## CaInP (P3m1)
DFT (PBEsol) results
lowest optical phonon at the zone centre (negative if imaginary): 136.2 cm⁻¹

## Mn2Fe2HfZrSi4 (C222)
SevenNet-0 (machine-learned potential) results
remark: doubtful: it relaxed to a cell whose proportions differ from the given one's by over 8%
lowest optical phonon at the zone centre (negative if imaginary): 63.79 cm⁻¹

## Mo3S3Se2Te (Cm), (001) plane strained biaxially by +1.5%
r²SCAN+D3(BJ) results
lowest optical phonon at the zone centre (negative if imaginary): 93.51 cm⁻¹

## MoRh2Al3 (P4/mmm)
PET-OMAD-S (machine-learned potential) results
lowest optical phonon at the zone centre (negative if imaginary): 116.3 cm⁻¹

## YPdAs (F-43m)
PET-OMAD-S+D3(BJ) (machine-learned potential) results
lowest optical phonon at the zone centre (negative if imaginary): 163.4 cm⁻¹
mean lattice thermal conductivity at 300 K: 6.192 W/(m K)
mean lattice thermal conductivity at 300 K with a single isotope of each element: 6.243 W/(m K)

## Sr2Au (Pnnm)
DFT (PBEsol) results
lowest optical phonon at the zone centre (negative if imaginary): 39.32 cm⁻¹

## Fr3CsPt2H4 (Amm2), (100) plane strained biaxially by +3%
HISS results
lowest optical phonon at the zone centre (negative if imaginary): 15.54 cm⁻¹

## Ba2LaBiO6 (C2/m), -1.5% uniaxial strain along [010]
DFT (r2SCAN) results
lowest optical phonon at the zone centre (negative if imaginary): 49.08 cm⁻¹

## Pd3PtAg2S6 (P-3m1), at 8 GPa
DFT (PBEsol) results
lowest optical phonon at the zone centre (negative if imaginary): 77.37 cm⁻¹

## Sn3Ge2C (I-4m2)
DFT (r2SCAN) results
lowest optical phonon at the zone centre (negative if imaginary): 51.99 cm⁻¹

## B19 WIr (Pmma), -1.5% biaxial strain in the (010) plane
vdW-DF2 results
lowest optical phonon at the zone centre (negative if imaginary): 86.71 cm⁻¹

## In2NP (Pmm2)
DFT (r2SCAN) results
lowest optical phonon at the zone centre (negative if imaginary): 52.81 cm⁻¹